Simulation summary

[binary-encounter-Bethe (BEB) theory on Hartree-Fock orbitals with an ωB97M-V threshold] gaseous MnCp, name: (cyclopentadienyl)manganese (remark: not checked against measurements; Hartree-Fock's electronic state may differ from DFT's): electron-impact ionization rate coefficient (Maxwellian electrons, kT = 2 eV) = 1.4e-15 m³/s, electron-impact ionization rate coefficient (Maxwellian electrons, kT = 3 eV) = 7e-15 m³/s, electron-impact ionization rate coefficient (Maxwellian electrons, kT = 5 eV) = 3.1e-14 m³/s, electron-impact ionization rate coefficient (Maxwellian electrons, kT = 10 eV) = 1.2e-13 m³/s